monoclinic Hg₂Cd₂STe₃ [Pm], +2.4% (100) biaxial strain / PET-OMAD-S+D3(BJ) (machine-learned potential) / energy relative to the unstrained cell: 3.588 meV/atom / mean in-plane stress, positive in tension: 0.751 GPa
rhombohedral In₂NAs [R3m], -1% (0001) biaxial strain / PET-OMat-S (machine-learned potential) / energy relative to the unstrained cell: 1.527 meV/atom / mean in-plane stress, positive in tension: -1.123 GPa
tetragonal TiVCN [P4/mmm], shear strain of +2.4% between the [001] and [110] directions / SevenNet-0 (machine-learned potential) / energy relative to the unstrained cell: 1.485 meV/atom / shear stress: 2.083 GPa
Y6ScGaN8 [C2/m], +3% uniaxial strain along [010] / DFT (PBEsol) / energy relative to the unstrained cell: 9.199 meV/atom / uniaxial stress, positive in tension: 7.136 GPa
rhombohedral Al₂Ga₃PAs₄ [R3m], -1% uniaxial strain parallel to [0001] / MACE-MPA-0+D3(BJ) (machine-learned potential) / energy relative to the unstrained cell: 0.872 meV/atom / uniaxial stress, positive in tension: -1.254 GPa
rhombohedral iron sesquioxide [R-3c], -3% (0001) biaxial strain / PET-OMat-S (machine-learned potential) / energy relative to the unstrained cell: 21.05 meV/atom / mean in-plane stress, positive in tension: -10.91 GPa
rhombohedral NbTaLi₂O₆ [R-3], +0.75% uniaxial strain parallel to [0001] / SevenNet-l3i5 (machine-learned potential) / energy relative to the unstrained cell: 0.352 meV/atom / uniaxial stress, positive in tension: 1.379 GPa
B2 rubidium chloride, +1.2% (110) biaxial strain / rSCAN / energy relative to the unstrained cell: 0.683 meV/atom / mean in-plane stress, positive in tension: 0.451 GPa
SnGeO4 [Cmmm], +1.5% shear strain between [100] and [001] / rigid-ion Morse (force field) / energy relative to the unstrained cell: 1.585 meV/atom / shear stress: 3.183 GPa
hexagonal carborundum [P6₃mc], (0001) biaxial strain, ε∥ = +1.6%, ε⊥ = 0 / PET-OMAD-S (machine-learned potential) / energy relative to the unstrained cell: 9.304 meV/atom / mean in-plane stress, positive in tension: 8.704 GPa
SiS2-type beryllium dibromide, -3.6% [001] uniaxial strain, lateral dimensions fixed / DFT (LDA) / energy relative to the unstrained cell: 6.093 meV/atom / uniaxial stress, positive in tension: -2.047 GPa
SiGe7 [P3m1], -4.5% uniaxial strain along [0001] / GFN1-xTB (tight binding) / energy relative to the unstrained cell: 17.72 meV/atom / uniaxial stress, positive in tension: -5.054 GPa
hafnium(IV) selenide, 2D sheet, strained +1% along both in-plane axes / PET-OMAD-S (machine-learned potential) / energy relative to the unstrained cell: 2.275 meV/atom / mean in-plane stress, positive in tension: 0.958 N/m
WSeTe, 2D sheet, strained -2.4% along both in-plane axes / DFT (PBEsol) / energy relative to the unstrained cell: 16.40 meV/atom / mean in-plane stress, positive in tension: -3.496 N/m
trigonal In₄TeSeS₂ [P3m1], +1% (0001) biaxial strain / MACE-MPA-0+D3(BJ) (machine-learned potential) / energy relative to the unstrained cell: 1.411 meV/atom / mean in-plane stress, positive in tension: 0.740 GPa
monoclinic Ni₂CoIrSi₄ [Pm], +2.4% (001) biaxial strain / GFN1-xTB (tight binding) (remark: doubtful: it relaxed to a cell whose proportions differ from the given one's by over 8%) / energy relative to the unstrained cell: 9.172 meV/atom / mean in-plane stress, positive in tension: 4.102 GPa
α-tin(II) selenide, +0.75% uniaxial strain parallel to [010] / rev-vdW-DF2 / energy relative to the unstrained cell: 0.156 meV/atom / uniaxial stress, positive in tension: 0.345 GPa
Ba2ZrTiO6 [P4/mmm], +1% biaxial strain in the (001) plane / DFT (PBE) / energy relative to the unstrained cell: 2.638 meV/atom / mean in-plane stress, positive in tension: 3.055 GPa
monoclinic ScLuSi₂O₇ [C2], shear strain of +3.6% between the [010] and [001] directions / DFT (r2SCAN) / energy relative to the unstrained cell: 3.825 meV/atom / shear stress: 2.842 GPa
wurtzite cadmium(II) sulfide, +2.4% (11-20) biaxial strain / CHGNet 0.3.0 (machine-learned potential) / energy relative to the unstrained cell: 4.573 meV/atom / mean in-plane stress, positive in tension: 1.067 GPa
orthorhombic HgCdSSe [Pmm2], +1.2% (001) biaxial strain / PET-OMat-S (machine-learned potential) / energy relative to the unstrained cell: 0.981 meV/atom / mean in-plane stress, positive in tension: 0.461 GPa
orthorhombic tridymite (silicon dioxide) [C222₁], +2% (001) biaxial strain / non-SCC DFTB (tight binding) / energy relative to the unstrained cell: 2.655 meV/atom / mean in-plane stress, positive in tension: 1.542 GPa
4H-barium manganese trioxide [P6₃/mmc], +3% (11-20) biaxial strain / PET-OMat-S (machine-learned potential) (remark: not the ground state) / energy relative to the unstrained cell: 17.05 meV/atom / mean in-plane stress, positive in tension: 6.425 GPa
Cu2O [Pn-3m], +4.5% shear strain between [001] and [110] / rigid-ion Morse (force field) / energy relative to the unstrained cell: 1.641 meV/atom / shear stress: 0.915 GPa